Within harmonic transition-state theory on rev-vdW-DF2, the reaction Ru(dmbd)(CO)3* + O* → Ru(CH3C(CH)C(CH2)CH3)(CO)3* + OH* on Ru(10-15) precovered with 5.9 O per nm² (1.69 nm² cell, dmbd: 2,3-dimethylbutadiene) (remark: this method missed its lab check on clean surfaces' barriers; the layer rearranges into a higher form than its reference, and a lower one may exist; the search may have missed a lower arrangement of the layer; only an estimate, as no saddle converged; may be too fast, as any rise to the separated fragments isn't counted) is found to have a log10 of the forward reaction rate per site in s⁻¹ at unit coverages and 200 °C of -4.6, a log10 of the forward reaction rate per site in s⁻¹ at unit coverages and 300 °C of -1.4 and a log10 of the forward reaction rate per site in s⁻¹ at unit coverages and 400 °C of 0.8.

Within DFT (r2SCAN), an O atom (bonded to 3 Ga; 1.66 Å from the defect) at an O vacancy with two H 4.0 and 5.8 Å away (charge +2; as one H on metal and a hydroxyl; the missing O was bonded to 3 Ga; the metals nearest to the vacant site are Ga at 2.1 Å, Ga at 2.2 Å, Ga at 2.6 Å, Ga at 2.8 Å and Ga at 3.0 Å) in amorphous indium-gallium oxide (1:5 In:Ga) (remark: not checked against measurements; a learned potential made the glass; includes a lasting rearrangement of the glass; without the cell's charged background, about 0.2 eV higher per unit of positive charge; with the core hole its sign may differ) is found to have an initial-state chemical shift of the O 1s binding energy from its mean in the defect-free film of 0.09 eV and an initial-state contribution to the O 1s binding energy shift, referenced to the same atom with no defect present of 0.04 eV.